Simulation summary

At the r²SCAN level, Mg<sub>3</sub>Ag<sub>4</sub>Zn<sub>2</sub>In<sub>2</sub> (space group P-3m1) shows a hyperbolic window width of 0.00 eV and a mean interband ε″ (800–2500 nm) of 41.
According to r²SCAN, TiV2Co9 (space group P4/mmm) has a free-carrier plasma energy without interband screening of 3.92 eV, a lowest bare plasma energy over all polarisations of 3.49 eV, a lowest plasmon energy ħω_pl of 12.03 eV, an α<sub>s</sub> (opaque sample) of 36 %, a luminous transmittance of a 10 nm thick film of 10 % and a hyperbolic window width of 0.00 eV.
According to r²SCAN, ordered ZnGa<sub>1.75</sub>Al<sub>0.25</sub> (space group P-3m1) has a plasma energy ħω_p of 9.28 eV, an rms band velocity at the Fermi level of 13.5 ×10⁵ m/s, a ρ·λ of 8.06 ×10⁻¹⁶ Ω m², an ω<sub>p</sub>,min of 6.53 eV, a largest principal value of ω<sub>p</sub> of 10.39 eV and a ρ<sub>0λ</sub> along the best axis of 6.58 ×10⁻¹⁶ Ω m².
At the r²SCAN level, MgPt<sub>2</sub>Cu (space group I4/mmm) shows an interband ε<sub>2</sub> at 0.5 eV of 39, an interband ε<sub>2</sub> at 0.75 eV of 31, an interband ε<sub>2</sub> at 1 eV of 24, an interband ε<sub>2</sub> at 1.25 eV of 23, an interband ε<sub>2</sub> at 1.5 eV of 20 and an interband ε<sub>2</sub> at 2 eV of 14.
According to r²SCAN, ScZr<sub>5</sub>Rh<sub>6</sub> (space group Cmmm) has a volume-normalised absorption cross-section of a small spherical particle in water over 400–700 nm of 18 μm²/μm³ and a volume-normalised absorption cross-section of a small spherical particle in water over 700–1350 nm of 6.7 μm²/μm³.
According to HSE06, LiEuO2 (space group Pnma) has a theoretical smallest valence-to-conduction band separation at the same k-point of 3.48 eV.
At the r²SCAN level, Mn2P (space group P4/nmm) shows a product of resistivity and electron mean free path along the least favourable axis of 62.8 ×10⁻¹⁶ Ω m².
According to r²SCAN, Mg<sub>2</sub>Pd<sub>6</sub>B (space group Fm-3m) has an interband ε<sub>2</sub> at 0.5 eV of 24, an interband ε<sub>2</sub> at 0.75 eV of 20, an interband ε<sub>2</sub> at 1 eV of 25, an interband ε<sub>2</sub> at 1.25 eV of 47, an interband ε<sub>2</sub> at 1.5 eV of 40 and an interband ε<sub>2</sub> at 2 eV of 21.
According to r²SCAN, KLi2AsO4 (space group I-42m) has a minimum arsenic–oxygen bond distance d<sub>min</sub> of 1.70 angstrom, a minimum lithium–oxygen bond distance d<sub>min</sub> of 2.08 angstrom and a minimum potassium–oxygen bond distance d<sub>min</sub> of 2.57 angstrom.
At the r²SCAN level, CsHgPO4 (space group Pnma) shows a formation energy of -1.9 eV/atom.
According to HSE06, K<sub>3</sub>La<sub>2</sub>PuS<sub>6</sub> (space group C2/m) has a theoretical E<sub>gap</sub> of 2.6 eV.
According to r²SCAN, Eu<sub>2</sub>AmTaO<sub>6</sub> (space group P2<sub>1</sub>/c) has a spontaneous magnetization of 1.61 T.